crystal & symmetry & method & volume [Å³ per atom] \\
\hline
Ti$_{4}$CoNiCu$_{2}$ & No. 99 & EAM (force field) & 14.5 \\